Calculated properties

Rh7IrAl8 (Pm-3m) / derived from r2SCAN and from the RPA on formation and cohesion (on r2SCAN's orbitals) / RPA heat of formation per unit volume: 13.28 kJ/cm³